DFT results

Formula	Symmetry	Functional	Calculated smallest direct gap [eV]
LaO8ScTa2	C2	PBE	3.701